Simulation summary

Compound  Space group  System  Method  Remark  Result
clean cubic TaN(100) in a distorted geometry  -  C atom (bonded to H and 2 C; one of 2 alike) of intact adsorbed pyrrole, surface coverage 0.65 nm⁻²  r²SCAN on r²SCAN+rVV10 geometries  the thin slab distorts; the surface is metastable, as it has a lower form  net Bader charge of the carbon atom in the ground state -0.06 e; net Bader charge of the core-ionized carbon atom, core-hole charge included -1.29 e; number of electrons gained by the adsorbate on core-hole formation from Bader analysis, which overestimates the charge transfer 0.67; range (max − min) of C 1s shifts over like atoms in the initial-state approximation 0.08 eV
wurtzite-type ZnO(0001) with a hydroxyl coverage of 5.6 bridging OH per nm²  -  reaction O-H* + BCl3 → O-BCl2* + HCl (first ligand exchange), calculated in a cell of 1.08 square nanometers  r²SCAN+rVV10  includes a rearrangement of the surface; other bonds change too; the polar slab has an unscreened field  zero-point vibrational energy (ZPVE) correction to the adsorption energy prior to reaction 0.07 eV
silicon oxidation by aqueous H2O2 in the cluster approximation (Si-Si bond of Si(SiH3)F2-SiH3)  -  extra explicit H2O: 4, etchant: 1 mol/L, reaction type: multistep oxidation  PBE0-D3(BJ)/SMD//B3LYP-D4  this method missed its lab check  complexation free energy at 25 °C (reactant complex minus separated reactants) 28.1 kJ/mol; ΔG at 25 °C from the separated reactants to the first transition state (Si–O bond formation with hydrogen transfer) 34.4 kJ/mol; G(adduct intermediate) − G(separated reactants) at 25 °C 33.9 kJ/mol; Gibbs free energy of TS2 (Si–O formation, Si–Si and O–O cleavage, H transfer) relative to the separated reactants at 25 °C 45.7 kJ/mol; G(product complex) − G(separated reactants) at 25 °C -497.0 kJ/mol
zircon-type hafnium orthosilicate  -  nitrogen on the oxygen site adjacent to boron on the silicon site, defect charge +3, electron spin 1/2, point symmetry ~C1  PBEsol on HSE06 geometries  -  summed spin population Σρ(B) 0.00 electrons; summed spin population Σρ(Hf) 0.04 electrons; summed spin population Σρ(N) 0.67 electrons; summed spin population Σρ(O) 0.28 electrons; summed spin population Σρ(Si) 0.00 electrons
zinc-blende indium(III) phosphide  -  phosphorus vacancy adjacent to nitrogen on the phosphorus site, charge 0, spin 1/2, about C1 symmetry, nucleus: P with 4 In at 2.54 to 2.58 Å, 6.64 Å from the atom with the most spin  r²SCAN on HSE06 geometries  this charge is never the stable one  integrated spin magnetization in the atom's Voronoi volume 0.028 electrons
SiH3SiH2 adsorbed on Ni-terminated δ-Ni2Si(100) (axes b < a < c) precovered with 5.7 CO per nm²  -  1.05 nm² cell  optB88-vdW//rev-vdW-DF2  the same calculation in rev-vdW-DF2 missed its lab check on clean surfaces; the layer rearranges into a higher form than its reference, and a lower one may exist; a bond is so stretched that an adsorbate may be little more than its pieces  E_ads − E_ads(clean surface), positive if weaker 1.06 eV
amorphous In-Ga-Zn oxide (In:Ga:Zn = 2:3:1)  -  O atom (bonded to 2 In and 1 Ga at 1.83 to 2.15 Å), defect-free, quenched sample 5  LAK on r²SCAN geometries  such values missed their lab check; a learned potential made the glass  ¹⁷O QCC (C_Q) 5.81 MHz
polar orthorhombic HfO2 (space group 29) with cation-site Sc at 6.25% and compensating O vacancies on 1.56% of the O sublattice  -  ε = 0% (biaxial), (111) film, Hf30Sc2O63 SQS supercell, uniform P reversal, oxygen moving across the cation planes via a Pbcm structure  r²SCAN+rVV10  -  mean anion travel with respect to the cation sublattice 0.700 angstrom; mean effective charge of an anion over its switching displacement -2.03 e
amorphous ternary oxide containing gallium and zinc in a mole ratio of 1 to 5  -  O atom (bonded to 4 Zn; 2.96 Å from the defect) at an O vacancy holding one H (charge +1; as H on metal; the missing O was bonded to 1 Ga and 2 Zn; nearest metals Zn at 1.7 Å, Zn at 1.9 Å, Ga at 2.4 Å, Zn at 2.8 Å and Zn at 2.8 Å)  HSE06 on r²SCAN geometries  such values missed their lab check; a learned potential made the glass  ¹⁷O QCC (C_Q) 2.59 MHz
aqueous-phase scission of the gallium–oxygen bond in GaF2(H2O)-OGa(OH)2(H2O) (a molecular model for Ga2O3) by H2O2 (whose oxygen–oxygen bond stays intact)  -  extra explicit waters: 3, etchant: 1 M, path: new group binds to the metal first  PBE0-D3(BJ)/SMD//B3LYP-D4  this method missed its lab check; includes the metal's uptake of water; the metal may hold too few waters; forms with a further bridge, which can be much lower, were left out  complexation free energy at 25 °C (reactant complex minus separated reactants) -21.0 kJ/mol; ΔG at 25 °C from the separated reactants to the first transition state (Ga–O bond formation with hydrogen transfer) 16.0 kJ/mol; free energy at 25 °C of the intermediate with the bond unbroken and a new non-aqua ligand on the metal centre, relative to the isolated reactants -4.7 kJ/mol; ΔG of TS2 vs. separated reactants (Ga–O cleavage, 25 °C) 24.6 kJ/mol; G(product complex) − G(separated reactants) at 25 °C 2.8 kJ/mol
S-on-Co substitutional defect at the Σ9 (221)/[1-10] symmetric tilt GB in CoSi2 (fluorite structure)  -  solute on the Co site 1.4 Å away from the interface plane, boundary area of 1.27 nm² per solute atom  r2SCAN meta-GGA  not checked against measurements  energy change on moving the solute from a substitutional site in bulk CoSi2 to the segregation site 0.39 eV
Al/P co-doped tetragonal Hf0.5Zr0.5O2 (P42/nmc) with 6.25% Al and 6.25% P on the cation sites  -  0 GPa, Hf14Zr14Al2P2O64 quasirandom supercell, single configuration  HSE06 hybrid DFT  not checked against measurements; the tetragonal cell is distorted, and is tetragonal only on average  short lattice constant of the pseudocubic cell 5.037 angstrom; second-longest pseudocubic lattice parameter 5.066 angstrom; longest pseudocubic lattice parameter 5.205 angstrom
MoOBr3_ads → MoOBr2_ads + Br_ads on silicon-terminated Mo5Si3(110)  -  -  rev-vdW-DF2  the barrier may be too low, as DFT didn't follow the whole path  Mo-Br bond length in the transition state (breaking bond) 3.46 angstrom; magnitude of the TS imaginary frequency with the slab atoms held fixed 48 cm⁻¹; transition-state net Bader charge of the adsorbate -1.65 e; ZPE correction to E_a,fwd -0.01 eV
free-standing (10-10) La2O3 slab (hexagonal, P-3m1) comprising 4 cation layers  -  indexed with a = 3.9 Å, b = 3.9 Å, c = 6.1 Å, (2×1) slab, each surface with 5 adsorbed H2O per 48 Å²  r²SCAN+rVV10  not checked against measurements  ⟨M–O⟩ bond length of 4-coordinated surface O atoms 2.36 angstrom; mean Bader charge q_B of μ_4-O at the surface -1.34 e; average bond length d_avg between surface OH and its 2 coordinating cations 2.53 angstrom; Bader group charge averaged over surface OH species with 2-fold cation coordination -0.75 e; average bond length d_avg between surface OH and its 4 coordinating cations 2.74 angstrom; Bader group charge averaged over surface OH species with 4-fold cation coordination -0.75 e
AlCl3 adsorbed on Al-terminated RuAl(100) precovered with 1.9 chd per nm²  -  1.61 nm² cell, chd: 1,3-cyclohexadiene  optB88-vdW//rev-vdW-DF2  the same calculation in rev-vdW-DF2 missed its lab check on clean surfaces  E_ad (negative = bound) -2.76 eV
an extra Ga atom in amorphous SiBCN with 8% H  -  charge +1, mean over cells  PBEsol on r²SCAN geometries  not checked against measurements; the glass is a bond-switching model; the guest binds to a flaw of the glass in some cells  energy barrier to migrate 10 Å from the most stable site 1.58 eV
a single Pt adatom on Cu(110) under 1.5% of biaxial compression  -  -  transition-state theory on r²SCAN+rVV10  not checked against measurements  single-path hopping rate in the second most favorable direction at 25 °C 2.6e-24 s⁻¹; single-path hopping rate in the second most favorable direction at 100 °C 4.5e-17 s⁻¹; single-path hopping rate in the second most favorable direction at 250 °C 7.7e-09 s⁻¹; single-path hopping rate in the second most favorable direction at 400 °C 0.00028 s⁻¹
Al/Cl co-substituted polar orthorhombic ZrO2, Al at 3.12% of the cation sublattice and Cl at 1.56% of the anion sublattice  -  cell and ions relaxed to zero stress, single Zr31AlO63Cl SQS cell, single-domain state, 1 along the long axis, 3 along P measured from the fluorite phase  DFT-LDA  not checked against measurements  piezoelectric coefficient d33 -3.7 pm/V; piezoelectric coefficient d31 -1.6 pm/V; piezoelectric coefficient d32 -3.1 pm/V; piezoelectric coefficient d15 -2.8 pm/V; piezoelectric coefficient d24 8.8 pm/V; d33,f (clamped film, along c) -5.27 pm/V
Hf  P63/mmc  Bi migration by the vacancy mechanism, on Hf's site, paired with a vacancy of Hf  PBEsol on r²SCAN geometries  the same calculation in r2SCAN missed its lab check on differences between solutes  E_a for diffusion, equilibrium c_v 2.90 eV; extrinsic diffusion activation energy (fixed vacancy concentration) 0.54 eV
monoclinic ZrO2  P21/c  Sr on Zr's site next to interstitial F, charge -3, atom: O with 3 Zr at 1.99 to 2.82 Å, 1 O at 2.41 Å, 1 Sr at 2.43 Å and 1 F at 2.44 Å, 2.4 Å from the defect  HSE06 ΔSCF on r²SCAN geometries  such values missed their lab check  O 1s core-level shift relative to the same site in the perfect crystal -1.31 eV; O 1s BE shift referenced to the mean over O sites in the pristine host -1.56 eV
uncovered (110) surface of GeO2 with the rutile structure  -  ordered monolayer of the alcohol C10H5F17O (R-OH → RO* + H*, R = 1H,1H,2H,2H-perfluorodecyl, H* on a surface anion), molecules packed at 2.24 per nm², 2 to a cell  BEEF-vdW on rev-vdW-DF2 geometries  not checked against measurements; sensitive to the slab's thickness  ΔE_rxn per molecule (vs uncoated surface + gas, negative if favourable) -1.82 eV
TiN(100) surface with one Ti atom 2.2 Å below it replaced by Sn  -  -  r²SCAN+rVV10 on rescaled rev-vdW-DF2 geometries  the same calculation in rev-vdW-DF2 missed its lab check on pure metals  energy change on replacing one titanium atom with tin (source: solid α-tin, sink: solid titanium) 7.46 eV; segregation energy relative to the equivalent site 4.2 Å below the surface (negative if this site is favored) 0.39 eV
clean Ta(110) single-crystal surface  -  ordered monolayer of the amine C8H19N (R-NH2 → RNH2*, R = octyl), molecules packed at 4.35 per nm², 1 to a cell  optB88-vdW on rev-vdW-DF2 geometries  not checked against measurements; noisy by about 0.05 eV  substrate workfunction (WF) before SAM deposition 4.99 eV
vacant O site near the boundary between non-crystalline HfO2 and non-crystalline InGaZn4O7  -  0.6 Å into the a-InGaZn4O7 from interface 1  HISS  one site in one model; one charge is only metastable; the defect moves or rebonds away from this site; a lower state of another sort isn't counted; a lower structure may be missing; the same calculation in HSE06 missed its lab check  Fermi level above the amorphous InGaZn4O7 VBM at which charge states +2 and +1 have equal formation energy 4.60 eV
the reaction H2O2* → 2 OH* on Ir(111) precovered with 2.5 Me-amd per nm²  -  1.61 nm² cell, Me-amd: N,N'-dimethylacetamidinate  optB88-vdW//rev-vdW-DF2  the same calculation in rev-vdW-DF2 missed its lab check on clean surfaces' barriers; it binds differently on the clean surface; the clean surface's cell may differ in width  transition-state destabilisation relative to the clean surface, both energies referenced to the gas (positive = less stable) -0.19 eV
As on a Si site at the Si-terminated NiSi2(111)/N-terminated TiN(111) coincidence interface  -  solute replacing Si, d = 2.0 Å from the interface plane, solute density 1/0.88 nm⁻², coincidence cell 7:12, twist 10.9°, ε(TiN) = -2.8%, -2.8%  r2SCAN meta-GGA  not checked against measurements; an idealized interface, with no sites tried inside the TiN  energy change on moving the solute from a substitutional site in bulk NiSi2 to the segregation site -0.39 eV
otherwise hydrogen-covered silicon (110) surface  -  reaction Si3H8(g) → SiH(SiH3)2* + H* (dissociative adsorption) at two top atoms that face each other across a trough (bare Si and bare Si), cell cross-section 1.25 nm² parallel to the surface  HSE06-D3(BJ)//r²SCAN+rVV10  r2SCAN+rVV10 missed its lab check on barriers; the saddle may be that of another motion  transition-state energy relative to the adsorbed state 0.04 eV; apparent activation energy (TS relative to the separated reactants) -0.57 eV; backward reaction barrier 2.27 eV; energetic span of the reaction path (largest rise from any state to a later one) 0.04 eV
C dangling bond (backed by three Si, a C adatom over a second-layer C) with added F near the interface of SiO2 on the polar faces of 4H-SiC (model 2)  -  a-SiO2, 0.4 Å from interface 1 with the Si-terminated (0001) face of 4H-SiC  HSE06 hybrid DFT  one site in one model; the site was built around H, so may be tight; a lower structure may be missing; not checked against measurements  binding energy of F (positive for bound) referenced to the F interstitial 7.2 Å deep in 4H-SiC, E_F at the valence-band maximum of 4H-SiC 2.32 eV; energy to release F into an interstitial site 7.2 Å into 4H-SiC, Fermi level mid-gap in 4H-SiC 4.18 eV; binding energy (positive if bound) relative to interstitial F 7.2 Å into the 4H-SiC, Fermi level at the CBM of 4H-SiC 3.57 eV
a-Ga2O3  -  Ga atom (bonded to 5 O; to 4 O without the defect; 2.69 Å from the defect) at interstitial H (charge +1; as a hydroxyl; nearest metals Ga at 2.4 Å, Ga at 2.5 Å, Ga at 2.7 Å, Ga at 3.0 Å and Ga at 3.5 Å)  r2SCAN meta-GGA  such values missed their lab check; a learned potential made the glass; includes a lasting rearrangement of the glass; the sign means little, as η is near 1  gallium-71 quadrupolar coupling C_Q -14.5 MHz; electric field gradient asymmetry parameter 1
Ge(110) with every top Ge atom bearing a single F  -  etch step (*Ge)(*GeF)GeF2 + H(g) → (*Ge)GeHF2 + *GeF• (H• breaking the Ge-Ge chain bond; once the site has reacted with 1 F2), simulation cell with a 1.36 nm² cross-section parallel to the surface  HSE06-D3(BJ)//r²SCAN+rVV10  not checked against measurements  ΔE from the separated reactants to the product -1.44 eV; ΔE (separated reactants → product, best site) -1.49 eV
a-In2O3  -  O atom (bonded to 4 In at 2.09 to 2.39 Å), pristine, quenched model 5  LAK on r²SCAN geometries  such values missed their lab check; a learned potential made the glass  ¹⁷O QCC (C_Q) 3.45 MHz
aqueous cleavage of the Si-O bond of Si(OH)2-O in the ring Si(OH)2O(SiH2O)2 (a cluster model of strained SiO2) by OH⁻ with N(CH3)4⁺  -  1 M pre-complexed etchant, +3 explicit H2O, associative route  ωB97M-V/SMD//B3LYP-D4  this method missed its lab check  gas-phase electronic contribution to the activation free energy at 25 °C 9.5 kJ/mol; continuum solvation correction ΔΔG_solv to the free-energy barrier at 25 °C 46.9 kJ/mol; ΔZPVE term in ΔG‡ (25 °C) -5.8 kJ/mol; ΔH_therm contribution to ΔG‡(25 °C) -3.6 kJ/mol; entropic contribution (−TΔS‡) to the Gibbs free energy of activation at 25 °C 8.9 kJ/mol